First-principles data

Formula, Symmetry, System, Theory, Remark, Ionization potential (IP) [eV], experiment
NaNbO2, P63/mmc, (0001) surface, r²SCAN, -, 2.73, -
MgZn2O3, P63mc, (10-10) surface, r²SCAN, -, 5.51, -
1T-GeS2, P-3m1, (0001) surface, r2SCAN+rVV10, -, 6.70, -
Si₁₀C₉, #21, (010) slab, r²SCAN, -, 5.59, -
Li₂Ba₄SrGa₂P₄H₂S₂, #14, (100) slab, r²SCAN, -, 3.69, -
Sr2PtAs2, Immm, (110) surface, r²SCAN, -, 2.88, -
Ca2Si, P63/mmc, (11-21) surface, r2SCAN+rVV10, -, 3.36, -
calcite-type FeBO₃, -, (10-14) slab, r²SCAN, -, 7.01, -
Ag₄SbPS₆, #8, (010) slab, r²SCAN, -, 5.75, -
wurtzite GaSb, -, (10-10) slab, r2SCAN+rVV10, -, 4.64, GaSb (F-43m): ionisation energy = 4.76 eV
monoclinic ZnAs₂, -, (100) slab, r²SCAN, -, 4.55, -
ZnO, #62, (001) slab, r2SCAN+rVV10, -, 5.44, ZnO (P63mc): ionisation energy = 7.82 eV (photothreshold)
Bi₂O(SeO₄)₂, #2, (111) slab, r²SCAN, -, 8.42, -
TiBr2, P63/mmc, (0001) surface, r2SCAN+rVV10, -, 4.33, -
ordered In₁.₅Ga₀.₅O₃, #206, (111) slab, r²SCAN, -, 6.41, -
Sn5TeS4, Cmc21, (010) surface, r²SCAN, -, 4.13, -
KPrS₂, #166, (10-14) slab, r2SCAN+rVV10, 4f levels left out, 4.93, -
InGaTeO6, P312, (0001) surface, r²SCAN, -, 7.94, -
ScSbTe₃, #15, (11-1) slab, r2SCAN+rVV10, -, 5.38, -
CuTaO₃, #12, (110) slab, r2SCAN+U, -, 5.53, -
LiSc2F7, I-4m2, (001) surface, r²SCAN, -, 8.43, -
LiAl₂AsS₂, #119, (001) slab, r²SCAN, -, 4.06, -
InSiSe₃, #162, (0001) slab, r2SCAN+rVV10, -, 6.16, -
Cu₃BO₃, #167, (01-12) slab, r2SCAN+U, -, 5.19, -
MgAs₄, #14, (100) slab, r²SCAN, -, 4.24, -
YScN2, R-3m, (10-14) surface, r²SCAN, -, 3.42, -
ordered Mg₀.₅Zn₀.₅O, #156, (11-20) slab, r²SCAN, -, 5.82, -
Ca₃Ga₂Si₃O₁₂ garnet, -, (110) slab, r²SCAN, -, 6.00, -
Co₄Ge₃Sb₆Se₃, #148, "(10-11) slab, spin-paired calculation", r²SCAN, -, 5.17, -
RuPo₂, #58, (101) slab, r²SCAN, -, 4.45, -
Bi14O14(TeO3)4TeSe2, Fmm2, (100) surface, r2SCAN+rVV10, -, 4.18, -
Cd3SiAs6, Pnn2, (010) surface, r2SCAN+rVV10, -, 4.65, -